With transition-state theory on rev-vdW-DF2//r2SCAN+rVV10, we obtain for the reaction BH2* → BH* + H* (decomposition of an adsorbed fragment; the group's H moves to a surface Si atom that is three or more bonds from its site, and its B atom bonds to a surface Si atom that is two bonds from its site) at the two atoms of one dimer (Si-BH2 and Si-H) on otherwise uncovered Si(001)-2×1 surface, one Ge atom buried just below the reacting site (2.36 nm² simulation cell) (remark: r2SCAN+rVV10 missed its lab check on barriers; a spin crossing wasn't calculated; a structure isn't fully relaxed; the path was followed in a higher electronic state; the surface rearranged as it relaxed) a log10 of the rate constant of crossing the barrier in s⁻¹ (400 °C) of 0.7, a log10 of the rate constant of crossing the barrier in s⁻¹ (600 °C) of 3.7, a log10 of the rate constant of crossing the barrier in s⁻¹ (800 °C) of 5.6 and a log10 of the rate constant of crossing the barrier in s⁻¹ (1000 °C) of 6.9. Calculations on the etch step (*Si)3SiF + H2O(g) + H2O(g) → (*Si)3Si(OH) + HF(g) + H2O(g) (H2O replacing F, with a second H2O as the proton's relay) on Si(111) with every top Si atom bearing a single F (in-plane supercell area: 1.15 nm2) with transition-state theory on rev-vdW-DF2//r2SCAN+rVV10 (remark: r2SCAN+rVV10 missed its lab check on barriers; the products lie above the transition state) yield a log10 of the rate constant of crossing the barrier in s⁻¹ (from the adsorbed state, 25 °C) of 8.5, a log10 of the rate constant of crossing the barrier in s⁻¹ (from the adsorbed state, 250 °C) of 10.4 and a log10 of the rate constant of crossing the barrier in s⁻¹ (from the adsorbed state, 600 °C) of 11.4. Calculations on the reaction O-Sn(NMe2)3* → O-SnH(NMe2)2* + MeN=CH2 (β-hydride elimination; following O-H* + Sn(NMe2)4 → O-Sn(NMe2)3* + HNMe2; the grafted Sn is bonded to one O of the surface) on α-cristobalite SiO2(101) terminated by 4.9 non-geminal single silanol groups per nm² (1.63 nm² simulation cell) with transition-state theory on HSE06-D3(BJ)//r2SCAN+rVV10 (remark: not checked against measurements) yield a log10 of the rate constant of crossing the barrier in s⁻¹ (100 °C) of -17.2, a log10 of the rate constant of crossing the barrier in s⁻¹ (200 °C) of -10.8, a log10 of the rate constant of crossing the barrier in s⁻¹ (300 °C) of -6.6 and a log10 of the rate constant of crossing the barrier in s⁻¹ (400 °C) of -3.7.